Sr2CdI6 (P-31m), at 3 GPa by MACE-MPA-0+D3(BJ) (machine-learned potential) → volume 36.5 Å³ per atom